DFT results

[r2SCAN molecular dynamics] Si0.5Ge0.5(100)-(2 × 1) with singly H-capped dimer atoms and 13.1 × 10¹⁴ cm⁻² of added O, recoil ejection of SiO from the surface, SiO with its shared ligands kicked outward normal to the surface, its Si bonded to 3 surface O atoms and its O atoms making 1 bonds to surface Si, Si 4.83 Å under the uppermost atom, 1.22 nm², 0 K, one run at 22.4 eV recoil: force pulling the SiO back (at 64.47 fs) = 3.15 eV/Å, force pulling the SiO back (at 81.25 fs) = 1.71 eV/Å, force pulling the SiO back (at 103.75 fs) = 0.33 eV/Å, force pulling the SiO back (at 129.25 fs) = 0.48 eV/Å, force pulling the SiO back (at 159.11 fs) = -0.37 eV/Å, force pulling the SiO back (at 191.71 fs) = 0.04 eV/Å